r2SCAN predicts that cleavage through a sheet of Ge on Si sites in the (001) plane of tetragonal MoSi₂ in I4/mmm (C11b structure with 2.44 Ge atoms per nm² (equivalently 1 per 4 2D primitive cells), neutral cell, separation between planes 1.33 Å apart, both cleavage faces terminated by Si) (remark: not checked against measurements) has a change in the relaxed work of separation per Ge atom (its segregation energy from the crystal to the new surface, negative if it embrittles) of -0.88 eV, a relative change in the relaxed work of separation (from the pure crystal's) of -6.9 % and a relaxed work of separation (both faces together) of 4.58 J/m².